Calculated properties

Crystal & Space group & Functional & Calculated smallest direct gap [eV] \\
\hline
RbSe & Immm & HSE06 & 2.372 \\